First-principles data

MgHgO2 (C2/c, #15), Va_Hg | r2SCAN with HSE06 band edges (remark: The perfect crystal gains by a distortion that a defect or a carrier set off in another calculation, so it is probably unstable at 0 K, and these numbers are for the undistorted form) | number of unpaired electrons in the +1 charge state: 1 | number of unpaired electrons in the 0 charge state: 0.00 | number of unpaired electrons in the -1 charge state: 1 | number of unpaired electrons in the -2 charge state: 0.00
silver gallium germanium sulfide (I-4, #82), Va_Ge | r2SCAN with HSE06 band edges | number of unpaired electrons in the +2 charge state: 0.00 | number of unpaired electrons in the 0 charge state: 0.00 | number of unpaired electrons in the -2 charge state: 0.00 | number of unpaired electrons in the -3 charge state: 1 | number of unpaired electrons in the -4 charge state: 0.00
SrSi6N8 (Imm2, #44), Va_N, site 4c at 0.21 0 0.56 | r2SCAN with HSE06 band edges (remark: further charges may be stable) | number of unpaired electrons in the +2 charge state: 1 | number of unpaired electrons in the +1 charge state: 0.00 | number of unpaired electrons in the 0 charge state: 1 | number of unpaired electrons in the -1 charge state: 0.00 | number of unpaired electrons in the -2 charge state: 1
bismuth triselenide (C2/m, #12), Ni_Bi, site 4i at 0.02 0 0.29 | r2SCAN+rVV10 with HSE06 band edges | number of unpaired electrons in the +1 charge state: 0.00 | number of unpaired electrons in the 0 charge state: 1 | number of unpaired electrons in the -1 charge state: 2
CuAlSnSe4 (I-4, #82), Sb_Sn | r2SCAN+rVV10 with HSE06 band edges | number of unpaired electrons in the +1 charge state: 0.00 | number of unpaired electrons in the 0 charge state: 1 | number of unpaired electrons in the -1 charge state: 0.00
RbLaW2O8 (C2/m), interstitial O | r2SCAN with HSE06 band edges | number of unpaired electrons in the +2 charge state: 0.00 | number of unpaired electrons in the +1 charge state: 1 | number of unpaired electrons in the 0 charge state: 0.00 | number of unpaired electrons in the -2 charge state: 0.00
Sr3CaHf4O12 (Pm), Nb on Hf's site, site 2c at 0.49 0.25 0.97 | r2SCAN with HSE06 band edges (remark: further charges may be stable) | number of unpaired electrons in the +1 charge state: 0.00 | number of unpaired electrons in the 0 charge state: 1 | number of unpaired electrons in the -1 charge state: 2 | number of unpaired electrons in the -2 charge state: 3
Ti2O(PO4)2 (P-1, #2), F_O, site 2i at 0.25 1.0 0.11 | r2SCAN with HSE06 band edges (remark: further charges may be stable) | number of unpaired electrons in the +1 charge state: 0.00 | number of unpaired electrons in the 0 charge state: 1
CaGeO3 perovskite (Pnma), Ca on Ge's site | r2SCAN with HSE06 band edges (remark: further charges may be stable) | number of unpaired electrons in the -1 charge state: 1 | number of unpaired electrons in the -2 charge state: 0.00
zinc(II) oxide (F-43m, #216), Li_Zn | r2SCAN with HSE06 band edges (remark: further charges may be stable) | number of unpaired electrons in the 0 charge state: 1 | number of unpaired electrons in the -1 charge state: 0.00
Zr3SiO8 (I-42m, #121), N_O, site 8i at 0.2 0.2 0.42 | r2SCAN with HSE06 band edges | number of unpaired electrons in the +3 charge state: 0.00 | number of unpaired electrons in the +2 charge state: 1 | number of unpaired electrons in the +1 charge state: 0.00 | number of unpaired electrons in the 0 charge state: 1 | number of unpaired electrons in the -1 charge state: 0.00
anorpiment (As2S3) (P-1), Ge on As's site, site 2i at 0.06 0.14 0.33 | r2SCAN+rVV10 with HSE06 band edges | number of unpaired electrons in the +1 charge state: 0.00 | number of unpaired electrons in the 0 charge state: 1 | number of unpaired electrons in the -1 charge state: 0.00